{"compound": "KInSe2", "space_group": "I4/mcm", "method": "r2SCAN+rVV10", "net magnetization [μ_B/atom]": 0.00}
{"compound": "CeMg16Si7O32", "space_group": "P-43m, cubic", "method": "r2SCAN0", "net magnetization [μ_B/atom]": 0.00}
{"compound": "Sr8Ca7HgO16", "space_group": "Fmmm, orthorhombic", "method": "r2SCAN0", "net magnetization [μ_B/atom]": 0.00}
{"compound": "Cs4(SO4)Te", "space_group": "Pmc21", "method": "HSE06 hybrid DFT", "net magnetization [μ_B/atom]": 0.00}
{"compound": "Ca2Cu6Pt7AuO24", "space_group": "P-1, triclinic", "method": "HSE06 hybrid DFT", "net magnetization [μ_B/atom]": 0.00}
{"compound": "Zr10N12Te3", "space_group": "P-3m1, trigonal", "method": "r2SCAN meta-GGA", "net magnetization [μ_B/atom]": 0.00}
{"compound": "PtSc6Cl10", "space_group": "P-1", "method": "HSEsol", "net magnetization [μ_B/atom]": 0.00}
{"compound": "Ba2Zn(BO3)F3", "space_group": "R3m, rhombohedral", "method": "r2SCAN meta-GGA", "net magnetization [μ_B/atom]": 0.00}
{"compound": "CsSiCl2F3", "space_group": "R3", "method": "r2SCAN+rVV10", "net magnetization [μ_B/atom]": 0.00}
{"compound": "PbTaO2N", "space_group": "P31", "method": "r2SCAN meta-GGA", "net magnetization [μ_B/atom]": 0.00}
{"compound": "K3BiO3", "space_group": "I-43m", "method": "BEEF-vdW", "net magnetization [μ_B/atom]": 0.00}
{"compound": "Bi7SnSi5O20(AsO4)", "space_group": "P1, triclinic", "method": "HSE06 hybrid DFT", "net magnetization [μ_B/atom]": 0.00}
{"compound": "V2W15In2", "space_group": "P4/mmm", "method": "r2SCAN meta-GGA", "net magnetization [μ_B/atom]": 0.00}
{"compound": "YScS3", "space_group": "Cmcm", "method": "r2SCAN meta-GGA", "net magnetization [μ_B/atom]": 0.00}
{"compound": "LiCdTeBr", "space_group": "Pmn2_1, orthorhombic", "method": "r2SCAN meta-GGA", "net magnetization [μ_B/atom]": 0.00}
{"compound": "PtCu3Be4", "space_group": "Im-3m", "method": "r2SCAN meta-GGA", "net magnetization [μ_B/atom]": 0.00}